DFT results

When Pd2Cu6Ge (space group C2/m) is calculated with r2SCAN meta-GGA, the ⟨ε_2^inter⟩ (800–2500 nm) is 40.
We ran r2SCAN meta-GGA on Cu9In4 (space group P-43m) and found that its formation energy from the elements is 0.0 eV per atom.
When Sr₂ZnSbAs (space group P2₁/m, no. 11) is calculated with r2SCAN+rVV10, the stiffness coefficient c44 is 26.6 GPa, the stiffness coefficient c55 is 9.9 GPa, the stiffness coefficient c66 is 23.6 GPa, the stiffness coefficient c15 is 8.7 GPa, the stiffness coefficient c25 is -1.0 GPa and the stiffness coefficient c35 is -1.6 GPa.
We ran r2SCAN meta-GGA on Y5Zn4Ga (space group P4/mmm) and found that its real part of the dielectric function at 633 nm is 1.8 and its imaginary part of the relative permittivity at 633 nm is 20.
When POCl₃ (space group Pnma, no. 62) is calculated with r2SCAN+rVV10, the convex hull distance ΔE_hull is 0.0 meV atom⁻¹, the E_coh per atom is 3.34 eV per atom and the density is 2.16 g/cc.
We ran r2SCAN shifted to the HSE06 gap on NaSm₃SiS₇ (space group P6₃, no. 173) and found that its refractive index in the long-wavelength limit is 2.47, its electronic part of the relative permittivity (ε_el) is 6.11, its RI at 589 nm is 2.60, its Δn(λ → ∞) is 0.008, its 589 nm birefringence is 0.005 and its Abbe number V_d is 15.
When Y5Sn2Sb2 (space group Cmce) is calculated with r2SCAN+rVV10, the rigidity modulus is 34.4 GPa, the E-modulus is 88.0 GPa, the Poisson coefficient is 0.28, the density is 6.07 g/cc, the bulk modulus is 65.6 GPa and the universal anisotropy index A^U is 0.97.
When SrAg₂FeF₈ (space group P2/m, no. 10) is calculated with r2SCAN+U, the convex hull distance ΔE_hull is 59 meV atom⁻¹ and the density is 4.95 g/cc.